DFT results

Task: estimate the r2SCAN-D4//ωB97X-D3(BJ) result for the gas-phase ion-pair formation e⁻ + GeCpMe3 → GeMe3⁺ + Cp⁻ + e⁻ (remark: not checked against measurements).
Answer: thermochemical threshold energy at 0 K 7.24 eV

Q: What does r²SCAN give for a pair made of a substitutional C atom and a substitutional N atom in c-Si (charge -1, C3v symmetry, local vibrational mode: the highest of 2, 2-fold degenerate)?
A: The isotope shift of the harmonic wavenumber (¹³C in place of ¹²C at the defect's C) is -24.7 cm-1.